* LaRhAs (P63/mmc): r2SCAN number of 5d electrons per lanthanum atom in filled states 2.0, barycentre of the filled part of the La 5d band referenced to the Fermi energy -2.52 eV, number of 4f electrons per lanthanum atom in filled states 0.2, barycentre of the filled part of the La 4f band referenced to the Fermi energy -1.58 eV, number of 4d electrons per rhodium atom in filled states 8.4, barycentre of the filled part of the Rh 4d band referenced to the Fermi energy -2.21 eV
* Cu2BaSiS4 (I222, No. 23): r²SCAN + SOC r2SCAN-calculated gap including spin-orbit effects 1.37 eV
* BiNa2SbS4 (P2/m, No. 10): r2SCAN calculated bandgap 1.35 eV
* ZnAuIr (P4/nmm, No. 129): r2SCAN Im ε_inter at ħω = 0.5 eV 45, Im ε_inter at ħω = 0.75 eV 33, Im ε_inter at ħω = 1 eV 43, Im ε_inter at ħω = 1.25 eV 31, Im ε_inter at ħω = 1.5 eV 36, Im ε_inter at ħω = 2 eV 26
* IrMn2Sr3O9 (P-3m1, No. 164): r²SCAN+U wavelength of the reflectance dip 520 nm, dip reflectance 24 %
* Au2PdTi2 (C2/m, No. 12): r2SCAN number of 3d electrons per titanium atom in filled states 2.8, barycentre of the filled part of the Ti 3d band referenced to the Fermi energy -2.06 eV, number of 4d electrons per palladium atom in filled states 9.3, barycentre of the filled part of the Pd 4d band referenced to the Fermi energy -3.51 eV, number of 5d electrons per gold atom in filled states 9.6, barycentre of the filled part of the Au 5d band referenced to the Fermi energy -5.31 eV
* V2HgCl4 (C2/m, No. 12): r²SCAN+U+rVV10 effective mass of electrons 4.60 mₑ
* TaMoO4 (I41md): r²SCAN+U saturation magnetization 0.17 T
* LaZnIn3 (I4mm): r2SCAN NN Zn–In separation 2.55 Å, NN La–In separation 3.50 Å
* TlRbB2Br8 (R-3, No. 148): r²SCAN+rVV10 volume per atom 30.4 Å³ per atom
* Lu2Co3Si5 (C2/c): r2SCAN Lu 5d projected DOS at the Fermi level (states/eV per Lu atom) 0.30, Lu 4f projected DOS at the Fermi level (states/eV per Lu atom) 0.003, Co 3d projected DOS at the Fermi level (states/eV per Co atom) 0.48, Si 3p projected DOS at the Fermi level (states/eV per Si atom) 0.13
* Ir3SrGe7 (R-3c, No. 167), 193Ir Mössbauer spectrum: r2SCAN Ir isomer shift δ (vs. Ir metal) -0.29 mm/s
* CrSnSe2 (P21/m): r²SCAN+rVV10 E_form -0.57 eV atom⁻¹
* Rh4FeTiMg2 (P4/mmm, No. 123): r2SCAN average QTAIM charge of Mg 1.59 e, average QTAIM charge of Ti 1.51 e, average QTAIM charge of Fe 0.59 e, average QTAIM charge of Rh -1.32 e
* Ce2Si7 (Cmmm, No. 65): r2SCAN reflectance at 450 nm 63 %, reflectance at 550 nm 64 %, reflectance at 633 nm 66 %, reflectance at 650 nm 67 %
* ZnY4Se3 (Pm-3m, No. 221): r2SCAN E_form -1.62 eV atom⁻¹
* BaP4O11 (P21/c, No. 14): r2SCAN volume per atom 17.7 Å³ per atom
* SrBi2InO6 (R3): r2SCAN saturation magnetization 0.065 T, P(E_F) -17 %
* K2HfSi3O9 (P63/m): r2SCAN E_form -3.08 eV atom⁻¹
* Zn2Au4Ag3 (C2/m, No. 12): r2SCAN average QTAIM charge of Ag 0.11 e, average QTAIM charge of Au -0.38 e, average QTAIM charge of Zn 0.59 e
* InHg3Ba4 (I4/mmm, No. 139): r2SCAN unscreened free-electron (Drude) plasma energy 3.67 eV, lowest plasmon energy 6.38 eV, −ε_1/ε_2 at 633 nm 0.69, solar absorptance α_s (opaque) 34 %, visible light transmittance of a 10 nm film 39 %, spectral extent of optical hyperbolicity 0.00 eV
* NbBa2N3 (C2/c, No. 15): r2SCAN effective electron mass along a* 0.67 mₑ, effective electron mass in the c direction 1.1 mₑ, conduction-band effective mass along b 1.3 mₑ
* NpLiBr4 (Imma, No. 74): r²SCAN+rVV10 volume per atom 31.2 Å³ per atom
* Ir15Fe4Mn (P4/mmm, No. 123): r2SCAN E_form -0.12 eV atom⁻¹
* Zr2TiIn3 (Cmmm): r2SCAN ρλ along the worst axis 34.8 ×10⁻¹⁶ Ω m²
* La2AgZn4Al3 (P-4m2): r2SCAN Im ε_inter at ħω = 0.5 eV 70, Im ε_inter at ħω = 0.75 eV 36, Im ε_inter at ħω = 1 eV 25, Im ε_inter at ħω = 1.25 eV 23, Im ε_inter at ħω = 1.5 eV 23, Im ε_inter at ħω = 2 eV 21
* Ga2AgCa (Pnma, No. 62): r2SCAN average QTAIM charge of Ca 1.36 e, average QTAIM charge of Ag -0.54 e, average QTAIM charge of Ga -0.41 e
* TiTa5Mn6 (Cmmm): r2SCAN E_form -0.14 eV atom⁻¹
* Ag5Ge (Cmmm): r2SCAN mean Bader basin volume V_Bader of Ag 17.2 Å^3, mean Bader basin volume V_Bader of Ge 17.8 Å^3
* ZnSr2PoO6 (C2/m, No. 12): r²SCAN shifted to the HSE06 gap calculated onset–gap separation (E_onset − E_gap) 0.68 eV, threshold energy for direct absorption of 10 per micrometer 2.58 eV, coefficient of direct absorption for 589 nm light 0.50 per μm, limiting efficiency of a 0.5-micrometre-thick solar cell based on the direct absorption spectrum 14.4 %
* C12H12Cl4CuN2 (P-1, No. 2): r²SCAN+rVV10 E above hull 183 meV atom⁻¹, cohesion energy 4.71 eV atom⁻¹, density ρ 1.88 g/cm³
* PtScP (P-6m2, No. 187): r2SCAN calculated E_g (with SOC) 0.00 eV